{"formula": "In5Pt2Hf4", "sg": "No. 10", "xc": "vdW-DF2", "density of states within about 0.4 eV of the Fermi level [states/eV per atom]": 0.520}
{"formula": "Al2RhNiIr2", "sg": "No. 99", "case": "under an applied pressure of 5 GPa", "xc": "LDA", "density of states within about 0.4 eV of the Fermi level [states/eV per atom]": 0.903}
{"formula": "IrMg3O6", "sg": "No. 148", "case": "+2% equibiaxial strain in (0001), other strain components zero", "xc": "LDA", "density of states within about 0.4 eV of the Fermi level [states/eV per atom]": 0.625}
{"formula": "C6H14AgN4O12", "sg": "No. 2", "xc": "HSE06+D3(BJ)", "density of states within about 0.4 eV of the Fermi level [states/eV per atom]": 0.076}
{"formula": "W2Mo2NbCrC6", "sg": "Cm", "case": "-3.6% biaxial strain in the (001) plane", "xc": "HISS", "density of states within about 0.4 eV of the Fermi level [states/eV per atom]": 0.203, "energy relative to the unstrained cell [meV/atom]": 74.88, "mean in-plane stress, positive in tension [GPa]": -35.32}
{"formula": "Zn2SbTi3O8", "sg": "No. 166", "xc": "r2SCAN", "density of states within about 0.4 eV of the Fermi level [states/eV per atom]": 0.359, "shear modulus (Hill average) [GPa]": 63.72, "Young's modulus (Hill average) [GPa]": 168.4, "elastic constant C11 [GPa]": 223.0, "elastic constant C12 [GPa]": 114.5, "elastic constant C13 [GPa]": 108.1}
{"formula": "Ge5Se5S", "sg": "Cm", "xc": "PBEsol", "density of states within about 0.4 eV of the Fermi level [states/eV per atom]": 0.398}
{"formula": "Fe2MnSi", "sg": "No. 123", "case": "spin-parallel state", "xc": "LDA", "density of states within about 0.4 eV of the Fermi level [states/eV per atom]": 0.829, "spin polarisation near the Fermi level [%]": 72.60, "largest spin moment on one atom [μB]": 2.397}
{"formula": "AuNi2Zn9", "sg": "No. 123", "xc": "LDA", "density of states within about 0.4 eV of the Fermi level [states/eV per atom]": 0.307}
{"formula": "Ru2Co2Hf3Si5", "sg": "No. 25", "xc": "PBEsol", "density of states within about 0.4 eV of the Fermi level [states/eV per atom]": 0.497}
{"formula": "AgRu3Ti8", "sg": "No. 123", "xc": "PBEsol", "density of states within about 0.4 eV of the Fermi level [states/eV per atom]": 0.902, "shear modulus (Hill average) [GPa]": 79.91, "Young's modulus (Hill average) [GPa]": 205.4, "elastic constant C11 [GPa]": 307.5, "elastic constant C12 [GPa]": 86.27, "elastic constant C13 [GPa]": 111.2}
{"formula": "Ga2AlZn3Hf", "sg": "No. 1", "xc": "PBEsol", "density of states within about 0.4 eV of the Fermi level [states/eV per atom]": 0.289, "energy relative to the C2/m order with 67% unlike pairs [meV/atom]": 2.265}
{"formula": "Fe8Si", "sg": "No. 139", "case": "spin-restricted", "xc": "r2SCAN", "density of states within about 0.4 eV of the Fermi level [states/eV per atom]": 1.402, "energy relative to the ferromagnetic start [meV per Fe atom]": 622.6}
{"formula": "Co4Pd4PtNi4", "sg": "I4/m", "xc": "BEEF-vdW", "density of states within about 0.4 eV of the Fermi level [states/eV per atom]": 1.178, "spin polarisation near the Fermi level [%]": -68.41, "largest spin moment on one atom [μB]": 1.881}
{"formula": "Fe", "sg": "Fm-3m", "case": "spins parallel", "measured": "Fe (fcc, Fm-3m): ordered moment 0.7 μB (for Fe, metastable fcc phase)", "xc": "PBEsol", "density of states within about 0.4 eV of the Fermi level [states/eV per atom]": 1.650, "largest spin moment on one atom [μB]": 0.000}
{"formula": "Pt3NbS8", "sg": "No. 164", "xc": "r2SCAN+D3(BJ)", "density of states within about 0.4 eV of the Fermi level [states/eV per atom]": 0.177}
{"formula": "NbMo15", "sg": "Pm-3m", "xc": "HSE06", "density of states within about 0.4 eV of the Fermi level [states/eV per atom]": 0.447, "shear modulus (Hill average) [GPa]": 139.4, "Young's modulus (Hill average) [GPa]": 359.5, "elastic constant C11 [GPa]": 527.4, "elastic constant C12 [GPa]": 162.2, "elastic constant C44 [GPa]": 116.3}
{"formula": "InYb3N2", "sg": "No. 194", "xc": "PBEsol", "density of states within about 0.4 eV of the Fermi level [states/eV per atom]": 0.919}
{"formula": "ZrTi3Se6Te2", "sg": "P3m1", "xc": "LDA", "density of states within about 0.4 eV of the Fermi level [states/eV per atom]": 0.419}
{"formula": "Al12WNb2", "sg": "No. 8", "xc": "TM", "density of states within about 0.4 eV of the Fermi level [states/eV per atom]": 0.435}
{"formula": "Sn4NbS8Se2", "sg": "No. 156", "xc": "LDA", "density of states within about 0.4 eV of the Fermi level [states/eV per atom]": 0.180}
{"formula": "Al2HfZr3C2", "sg": "No. 164", "xc": "PBEsol", "density of states within about 0.4 eV of the Fermi level [states/eV per atom]": 0.416}
{"formula": "Au5Ag3Ti4", "sg": "No. 107", "case": "I4mm ordering, 40% unlike pairs", "xc": "vdW-DF3-opt2", "density of states within about 0.4 eV of the Fermi level [states/eV per atom]": 0.455}
{"formula": "V2Y2O7", "sg": "No. 227", "case": "under an applied pressure of 6 GPa", "xc": "PBEsol", "remark": "doubtful", "density of states within about 0.4 eV of the Fermi level [states/eV per atom]": 0.474}